Calculated properties

[DFT-HSE06] La replacing Al near the interface of an amorphous Al2O3 layer on amorphous InGa3Zn2O8, 0.4 Å into the amorphous InGa3Zn2O8 from interface 1, at a site bonded to 5 O (remark: one site in one model; a metastable level; the glass itself may hold the carrier; not converged with the cell's size): +1/0 CTL referenced to the VBM of amorphous InGa3Zn2O8 = 0.81 eV, CTL (+1/0) depth below the a-InGa3Zn2O8 CBM = 2.05 eV, +1/0 CTL referenced to the VBM of amorphous Al2O3 = 0.55 eV, CTL (+1/0) depth below the a-Al2O3 CBM = 4.89 eV